| Compound | System | Method | Remark | Computed energy gap (counting any defect levels) [eV] |
|---|---|---|---|---|
| lanthanum-doped wurtzite AlN (8.33% of cation sites) | (0001) film at -2% biaxial strain, one quasi-random Al44La4N48 cell | HSE06 on r2SCAN+rVV10 geometries | this method missed its lab check | 4.29 |
| dysprosium-doped zinc blende AlN, 33.3 at.% on the cation sublattice | stress-free, one quasi-random Al32Dy16N48 cell | HSE06 on r2SCAN+rVV10 geometries | this method missed its lab check; 4f levels left out | 3.70 |